* Ni2CuGe4 in R-3m: PBEsol density of states within about 0.2 eV of the Fermi level 0.366 states/eV per atom